DFT results

monoclinic Pb<sub>2</sub>STe (space group C2/m) was studied in DFT-PBEsol, where its bulk modulus B<sub>0</sub> equals 50 GPa.

Within HSE06+D3(BJ), orthorhombic C<sub>3</sub>H<sub>5</sub>N<sub>3</sub>O<sub>8</sub> (space group Cmc2<sub>1</sub>) is found to have a computed band gap of 5.60 eV.

Within DFT-HSE06, monoclinic SnAg<sub>2</sub>BaSSe<sub>3</sub> (space group Cm) is found to have a computed band gap of 0.81 eV.

HfFePb (space group Pnma) was studied in DFT-PBEsol, where its volume per atom equals 18.2 Å^3/atom.

tetragonal MgLi<sub>2</sub>SiTe<sub>4</sub> (space group I-4) (at the lattice parameters of Li<sub>2</sub>MgGeTe<sub>4</sub>) was studied in PET-OMat-S (machine-learned potential), where its bulk modulus B<sub>0</sub> equals 23 GPa.

Within DFT-r2SCAN, rhombohedral SnMg<sub>3</sub>Se<sub>2</sub>Te<sub>2</sub> (space group R3m) (biaxially strained by -1.2% in the (11-20) plane) is found to have a cell length c of 40.34 Å, a ρ of 5.090 g cm⁻³, an average nearest-neighbour interatomic distance of 2.838 Å, a shortest center-to-vertex distance in the Te coordination polyhedron of 2.892 Å, a longest Te bond length in the first coordination shell of 3.105 Å and a lattice strain Δd/d<sub>0</sub> of the (11-20) planes of 0.923 %.

orthorhombic silver thallium manganese telluride (AgTlMnTe<sub>2</sub>) (space group F222) (at 1 GPa) was studied in DFT-HSE06, where its net magnetic moment μ equals 0.00 μB/atom.

Within optB86b-vdW, trigonal intermetallic RhCu<sub>2</sub>Al<sub>3</sub> (space group P-3m1) is found to have a volume per atom of 13.2 Å^3/atom.

rhombohedral intermetallic CoAgCu<sub>3</sub> (space group R3m) was studied in EAM (force field), where its volume per atom equals 13.1 Å^3/atom.

Within DFT-HSE06, rhombohedral Pd<sub>3</sub>Sb<sub>2</sub>Sn<sub>3</sub> (space group R-3m) is found to have an electronic DOS in a window of about ±0.2 eV centered on the Fermi energy of 0.372 states/eV per atom.

tetragonal intermetallic Fe<sub>7</sub>Pt (space group P4/mmm) was studied in WC, where its formation energy from the elements equals -0.03 eV/atom.

rhombohedral Al<sub>2</sub>Ga<sub>5</sub>As<sub>4</sub>Sb<sub>3</sub> (space group R3m) was studied in OFR2 (remark: doubtful: it includes the strain energy of another functional's geometry), where its formation energy from the elements equals -0.29 eV/atom.